Computed values

compound & symmetry & case & functional & remark & result \\
\hline
YVS6 & Pm & sheet, 2 layers & rev-vdW-DF2 & - & N(E) within ~0.2 eV of E$_{F}$ 0.306 states/eV per atom \\
rock-salt yttrium monoselenide & Fm-3m, #225 & - & PBEsol & - & N(E) within ~0.2 eV of E$_{F}$ 0.494 states/eV per atom; avg. Fermi velocity v$_{F}$ 8.503 10⁵ m/s \\
(010) CoFe$_{2}$ surface & Fmmm, #69 & 10.1 Å film & PBE & - & N(E) within ~0.2 eV of E$_{F}$ 0.785 states/eV per atom; spin polarization near E$_{F}$ -58.32 %; maximum atom-resolved spin moment 2.757 μB \\
(110) WGeSi surface & I4mm, #107 & 9.3 Å film & optB86b-vdW & - & N(E) within ~0.2 eV of E$_{F}$ 0.631 states/eV per atom \\
Ni$_{3}$Ta & Pmmn, #59 & - & LDA (VWN) & - & N(E) within ~0.2 eV of E$_{F}$ 0.619 states/eV per atom \\
Al$_{3}$Ru$_{2}$ & - & film with its surfaces parallel to the (001) planes, about 14 Å thick, with Ti for the outermost Al & PBEsol & - & N(E) within ~0.2 eV of E$_{F}$ 0.604 states/eV per atom; spin polarization near E$_{F}$ 5.29 %; maximum atom-resolved spin moment 0.207 μB \\
(100) Pt2Mo-type Ni$_{2}$V surface & - & 3.8 Å film & LDA & - & N(E) within ~0.2 eV of E$_{F}$ 1.573 states/eV per atom \\
(100) Sn$_{2}$In surface & P2$_{1}$, #4 & 8.9 Å film & PBEsol & - & N(E) within ~0.2 eV of E$_{F}$ 0.410 states/eV per atom \\
(001) niobium disulfide surface & P4$_{2}$/mnm, #136 & 6.6 Å film & PBEsol & - & N(E) within ~0.2 eV of E$_{F}$ 0.657 states/eV per atom \\
tantalum disulfide & R-3m, #166 & ultrathin sheet, 4 layers & PBE+D3(BJ) & - & N(E) within ~0.2 eV of E$_{F}$ 0.483 states/eV per atom \\
(110) ordered Mg$_{0.5}$Hg$_{0.5}$S surface & P4/mmm, #123 & 10.9 Å film & PBE & doubtful & N(E) within ~0.2 eV of E$_{F}$ 0.171 states/eV per atom \\
(010) marcasite iron ditelluride surface & Pnnm, #58 & 15.4 Å film & rSCAN & doubtful & N(E) within ~0.2 eV of E$_{F}$ 0.365 states/eV per atom \\
palladium monosilicide & Pmmn, #59 & - & LDA+SOC & - & N(E) within ~0.2 eV of E$_{F}$ 0.246 states/eV per atom; avg. Fermi velocity v$_{F}$ 7.188 10⁵ m/s \\
AlMoTi$_{2}$ & Fm-3m, #225 & - & PBE & - & N(E) within ~0.2 eV of E$_{F}$ 0.705 states/eV per atom; avg. Fermi velocity v$_{F}$ 3.163 10⁵ m/s \\
MoOS & Cmmm, #65 & - & PBE & - & N(E) within ~0.2 eV of E$_{F}$ 0.496 states/eV per atom \\
SnNiAs$_{2}$ & R3m, #160 & - & LDA & - & N(E) within ~0.2 eV of E$_{F}$ 0.630 states/eV per atom; avg. Fermi velocity v$_{F}$ 5.101 10⁵ m/s \\